{"formula": "baddeleyite-type hafnia", "case": "Mg–W complex (Mg_Hf–W_Hf), charge +1, spin 1/2, about C1 symmetry, nucleus: Mg with 7 O at 2.01 to 2.41 Å, part of the defect, 2.16 Å from the atom with the most spin", "xc": "r2SCAN on HSE06 geometries", "remark": "this charge is never the stable one", "quadrupole coupling eQVzz/h of ²⁵Mg [MHz]": 4.58, "net spin on the atom (in its Voronoi cell) [electrons]": -0.004}
{"formula": "magnesia (MgO)", "sg": "Fm-3m", "case": "Ti–vacancy complex (Ti_Mg–V_Mg), charge +1, spin 1/2, about Cs symmetry, nucleus: Mg with 6 O at 2.01 to 2.23 Å, 2.23 Å from the atom with the most spin", "xc": "HSE06 hybrid DFT", "remark": "HSE06, which gave the structure, may spread the hole too far", "quadrupole coupling eQVzz/h of ²⁵Mg [MHz]": 5.86, "field-gradient asymmetry η": 0.01, "net spin on the atom (in its Voronoi cell) [electrons]": 0.007, "net s spin on the atom (in its PAW sphere) [electrons]": -0.002, "net p spin on the atom (in its PAW sphere) [electrons]": 0.001, "net d spin on the atom (in its PAW sphere) [electrons]": 0.002}
{"formula": "baddeleyite (zirconium dioxide)", "case": "Mg–Si complex (Mg_Zr–Si_Zr), charge -1, spin 1/2, about C1 symmetry, nucleus: Mg with 7 O at 2.04 to 2.42 Å, part of the defect, 4.79 Å from the atom with the most spin", "xc": "PBEsol on HSE06 geometries", "remark": "this charge is never the stable one", "quadrupole coupling eQVzz/h of ²⁵Mg [MHz]": 4.49, "net spin on the atom (in its Voronoi cell) [electrons]": 0.001}
{"formula": "4H-SiC", "sg": "P63mc", "case": "Ga on Si's site next to Mg on Si's site, 4H polytype, charge 0, spin 3/2, on the hexagonal site of Si and the quasi-cubic site of Si, about Cs symmetry, nucleus: Mg with 4 C at 2.08 to 2.17 Å, part of the defect, 2.08 Å from the atom with the most spin", "xc": "DD-PBE0 on HSE06 geometries", "quadrupole coupling eQVzz/h of ²⁵Mg [MHz]": -2.93, "net spin on the atom (in its Voronoi cell) [electrons]": 0.141}
{"formula": "beta-gallium(III) oxide", "case": "Mg–Ga complex (Mg_Ga–Gaᵢ), charge +1, spin 1/2, on the Ga site with 6 O at a mean 2.00 Å, about C1 symmetry, nucleus: Mg with 6 O at 2.01 to 2.17 Å, part of the defect, 3.22 Å from the atom with the most spin", "xc": "DD-PBE0 on HSE06 geometries", "remark": "this charge is never the stable one; the sign means little, as η is near 1", "quadrupole coupling eQVzz/h of ²⁵Mg [MHz]": -2.73}
{"formula": "wurtzite gallium(III) nitride", "sg": "P6₃mc", "case": "Mg–Mn complex (Mg_Ga–Mn_Ga), charge +1, spin 1, about Cs symmetry, nucleus: Mg with 4 N at 2.02 to 2.14 Å, part of the defect, 3.19 Å from the atom with the most spin", "xc": "DD-PBE0 on HSE06 geometries", "quadrupole coupling eQVzz/h of ²⁵Mg [MHz]": 9.89, "net spin on the atom (in its Voronoi cell) [electrons]": 0.005}
{"formula": "wurtzite zinc(II) oxide", "case": "Ag–Mg complex (Ag_Zn–Mg_Zn), charge 0, spin 1/2, about C1 symmetry, nucleus: Mg with 4 O at 1.92 to 1.96 Å, part of the defect, 3.37 Å from the atom with the most spin", "xc": "HSE06 hybrid DFT", "quadrupole coupling eQVzz/h of ²⁵Mg [MHz]": -2.82, "field-gradient asymmetry η": 0.63, "net spin on the atom (in its Voronoi cell) [electrons]": -0.002}
{"formula": "wurtzite aluminum nitride", "case": "Mg–Mg complex (Mg_Al–Mg_Al), charge 0, spin 1, about Cs symmetry, nucleus: Mg with 4 N at 1.99 to 2.19 Å, part of the defect, 2.19 Å from the atom with the most spin", "xc": "HSE06 hybrid DFT", "quadrupole coupling eQVzz/h of ²⁵Mg [MHz]": 20.7, "field-gradient asymmetry η": 0.04, "net spin on the atom (in its Voronoi cell) [electrons]": 0.024, "net s spin on the atom (in its PAW sphere) [electrons]": -0.003, "net p spin on the atom (in its PAW sphere) [electrons]": 0.007, "net d spin on the atom (in its PAW sphere) [electrons]": 0.005}
{"formula": "cubic diamond (carbon)", "case": "Al–Mg complex (Al_C–Mg_C), charge +1, spin 1, about C3v symmetry, nucleus: Mg with 6 C at 1.99 to 2.25 Å and 1 Al at 2.12 Å, part of the defect, 1.99 Å from the atom with the most spin", "xc": "PBEsol on HSE06 geometries", "quadrupole coupling eQVzz/h of ²⁵Mg [MHz]": -8.06, "net spin on the atom (in its Voronoi cell) [electrons]": 0.100}